We ran PET-OMAD-S (machine-learned potential) on an Y-on-La substitution (Y_La) in LaCoIn₅ in P4/mmm, #123 (1 in every 4 substituted) and found that its substitution energy is 0.01 eV.
We ran HSE06 on ordered Rb₀.₂₅K₀.₇₅Cl₂ in P1, #1 (remark: doubtful: it includes the strain energy of another functional's geometry) and found that its energy of mixing from KCl2 and RbCl2 in the C2/m structure is 3.042 meV/atom.